GGA-PBEsol gives the HfTiGa2As2(100) surface [C2] (8.9 Å thick layer) a WF of 4.29 eV.
r²SCAN predicts that the Zr3Ga2(100) surface [P4/mbm] (3.6 Å thick layer) (remark: doubtful: it includes the strain energy of another functional's geometry) has a surface energy γ of 2.18 J/m^2.